Simulation summary

Formula & System & Functional & Remark & Result \\
\hline
gas-phase reaction Mo(CO)5 + cyclo[NHSiH2NHSiH2] → MoH(cyclo[NSiH2NHSiH2])(CO)5 & second reactant: a molecular model of a silazane ring of two Si; surface modeled: silicon nitride & PW6B95-D3(BJ)//ωB97X-D3(BJ) & not checked against measurements; a structure keeps a stray imaginary mode & ΔH of reaction at 298 K 32.7 kJ mol⁻¹ \\
the gas-phase reaction Al(iPr-amd)(CH3)2 → Al(CH3)3 + CH3CH(CH3)NCNCH(CH3)CH3 & iPr-amd: N,N'-diisopropylacetamidinate & r2SCAN-D4//PBE0-D3(BJ) & not checked against measurements & molar reaction enthalpy at 298 K 261.7 kJ mol⁻¹ \\
gas-phase reaction SiF3(NiPr2) → SiHF3 + iPrN=CMe2 & - & CCSD(T)//PBE0-D3(BJ) & not checked against measurements & enthalpy change of the reaction at 298 K 140.6 kJ mol⁻¹ \\
gas-phase reaction Al(CH2CHCH2)(N(CH3)2)2 → Al(N(CH3)2) + CH3N(CH3)CH2CHCH2 & - & r2SCAN-D4//PBE0-D3(BJ) & not checked against measurements & molar reaction enthalpy at 298 K 230.8 kJ mol⁻¹ \\
gas-phase reaction V(OtBu)4 + NH3 → V(NH2)(OtBu)3 + tBuOH & - & r2SCAN-D4//PBE0-D3(BJ) & not checked against measurements & enthalpy change of the reaction at 298 K 65.4 kJ mol⁻¹ \\
gas-phase reaction InH2(NMe2) → InH3 + MeN=CH2 & - & ωB97M(2)//PBE0-D3(BJ) & not checked against measurements & enthalpy change of the reaction at 298 K 115.6 kJ mol⁻¹ \\
gas-phase oxidative addition of H2O to Ni(PF3)3 to form NiH(OH)(PF3)3 & - & ωB97M-V//ωB97X-D3(BJ) & this method missed its lab check on transition metals' reaction enthalpies; a species has a lower, rearranged form & ΔH of reaction at 298 K 71.8 kJ mol⁻¹; reaction Gibbs free energy (T = 100 °C, p = 1 bar) 124.7 kJ mol⁻¹; reaction Gibbs free energy (T = 200 °C, p = 1 bar) 139.1 kJ mol⁻¹; reaction Gibbs free energy (T = 300 °C, p = 1 bar) 153.2 kJ mol⁻¹; reaction Gibbs free energy (T = 400 °C, p = 1 bar) 167.2 kJ mol⁻¹ \\
gas-phase reaction SiCl3(CH2CH2CH3) + cyclo[OSiH2OSiH2OSiH2] → SiCl2(CH2CH2CH3)(OSiH2OSiH2OSiH2Cl) & second reactant: a molecular model of a siloxane ring of three Si; surface modeled: silica & PW6B95-D3(BJ)//ωB97X-D3(BJ) & not checked against measurements & ΔH of reaction at 298 K -47.2 kJ mol⁻¹ \\
gas-phase reaction CH3CH2C(O)CHCHCCH → CHCCHCHCO + C2H5 & - & optB88-vdW//PBE0-D3(BJ) & - & molar reaction enthalpy at 298 K 290.4 kJ mol⁻¹ \\
gas-phase reaction CH3CH(OH)CH2NCH2 → CH3CH(CH2)OH + CH2N & - & PBE0-D3(BJ) & not checked against measurements & molar reaction enthalpy at 298 K 309.4 kJ mol⁻¹; ΔS_reaction (T = 298 K, P = 1 bar) 191 J/(mol K) \\
the gas-phase reaction Al(CH3)3 + B(OH)(OSiH3)2 → Al(OB(OSiH3)2)(CH3)2 + CH4 & second reactant: a molecular model of boron's hydroxyl; surface modeled: silica & CCSD(T)//ωB97X-D3(BJ) & not checked against measurements; the new group bends back onto the metal, which a surface may not allow & ΔH of reaction at 298 K -160.4 kJ mol⁻¹ \\
the gas-phase reaction AlBr2Cl → AlBr2 + Cl & - & rev-vdW-DF2//PBE0-D3(BJ) & not checked against measurements & molar reaction enthalpy at 298 K 453.4 kJ mol⁻¹ \\
gas-phase oxidative addition of N2H4 to Co(CO)3 to form Co(NH2)2(CO)3 & - & ωB97M-V//ωB97X-D3(BJ) & this method missed its lab check on transition metals' reaction enthalpies & ΔH of reaction at 298 K -65.1 kJ mol⁻¹; reaction Gibbs free energy (T = 100 °C, p = 1 bar) -10.7 kJ mol⁻¹; reaction Gibbs free energy (T = 200 °C, p = 1 bar) 3.6 kJ mol⁻¹; reaction Gibbs free energy (T = 300 °C, p = 1 bar) 17.6 kJ mol⁻¹; reaction Gibbs free energy (T = 400 °C, p = 1 bar) 31.2 kJ mol⁻¹ \\
gas-phase reaction Al(N(CH3)2)(C2H5)2 → Al(N(CH3)2)(C2H5) + C2H5 & - & ωB97M-V//PBE0-D3(BJ) & not checked against measurements & molar reaction enthalpy at 298 K 332.5 kJ mol⁻¹ \\
gas-phase reaction Rh(acac)(chd) + NH3 → Rh(NH2)(chd) + Hacac & acac: acetylacetonato, chd: 1,3-cyclohexadiene & ωB97M-V//PBE0-D3(BJ) & not checked against measurements & enthalpy change of the reaction at 298 K 140.8 kJ mol⁻¹; Gibbs free energy of reaction at 298 K and 1 bar 125 kJ mol⁻¹; Gibbs free energy of reaction at 500 K and 1 bar 113 kJ mol⁻¹; Gibbs free energy of reaction at 700 K and 1 bar 101 kJ mol⁻¹ \\
abstraction reaction ReCl5 + H → ReCl4 + HCl in the gas phase & - & ωB97M-V//ωB97X-D3(BJ) & this method missed its lab check on transition metals' reaction enthalpies; strong spin-orbit coupling is left out & ΔH of reaction at 298 K -182.8 kJ mol⁻¹; reaction Gibbs free energy (T = 100 °C, p = 1 bar) -203.4 kJ mol⁻¹; reaction Gibbs free energy (T = 200 °C, p = 1 bar) -207.9 kJ mol⁻¹; reaction Gibbs free energy (T = 300 °C, p = 1 bar) -212.0 kJ mol⁻¹; reaction Gibbs free energy (T = 400 °C, p = 1 bar) -215.8 kJ mol⁻¹ \\